{"formula": "a-Ge–Sb–Te–Se (20 at.% Ge, 5 at.% Sb, 29 at.% Te and 46 at.% Se)", "xc": "r2SCAN with HSE06's shift", "remark": "a learned potential made the glass; this method failed a lab check: Tauc gap, between like materials", "calculated Tauc gap [eV]": 1.14}
{"formula": "a-B0.562N0.437:H (20 at.% H, density 2.505 g/cm³)", "xc": "r2SCAN with HSE06's shift", "remark": "a learned potential made the glass; this method failed a lab check: refractive index", "index of refraction (n) for 633 nm light": 2.357}
{"formula": "a-P–Se (11 at.% P and 89 at.% Se)", "xc": "r2SCAN+rVV10", "remark": "a learned potential made the glass", "material density [g/cm³]": 4.030, "Young's modulus of elasticity [GPa]": 12.7, "CN_avg": 2.12, "avg. bond length [Å]": 2.333, "formation energy E_f [eV/atom]": 0.0679}
{"formula": "amorphous La50Zr26Nb24 oxide", "xc": "r2SCAN+rVV10", "remark": "a learned potential made the glass", "material density [g/cm³]": 5.735, "Young's modulus of elasticity [GPa]": 91.4, "avg. CN of cations": 6.58, "avg. bond length [Å]": 2.300, "formation energy E_f [eV/atom]": -3.54}
{"formula": "a-Si0.533N0.467:H (25 at.% H, density 2.564 g/cm³)", "xc": "r2SCAN+rVV10", "remark": "a learned potential made the glass", "Young's modulus of elasticity [GPa]": 161, "avg. bond length [Å]": 1.814, "formation energy E_f [eV/atom]": -0.619, "pressure (−Tr(σ)/3) [GPa]": 3.1}
{"formula": "a-Si-La-O-N (cation ratio Si:La = 91:9, N/(N+O) = 0.88)", "xc": "DFT-r2SCAN", "remark": "a learned potential made the glass", "low-frequency dielectric constant": 10.6}
{"formula": "a-P–Te–S (15 at.% P, 50 at.% Te and 35 at.% S)", "xc": "r2SCAN+rVV10", "remark": "a learned potential made the glass", "material density [g/cm³]": 4.248, "Young's modulus of elasticity [GPa]": 16.8, "CN_avg": 2.26, "avg. bond length [Å]": 2.477, "formation energy E_f [eV/atom]": 0.0158}
{"formula": "a-Ge–Si–Se (47 at.% Ge, 23 at.% Si and 30 at.% Se)", "xc": "r2SCAN with HSE06's shift", "remark": "a learned potential made the glass; this method failed a lab check: Tauc gap, between like materials", "calculated Tauc gap [eV]": 0.933}